Calculated properties

[HSE06+D3] Bi3SbTe6 (space group R-3m): formation enthalpy = -0.22 eV atom⁻¹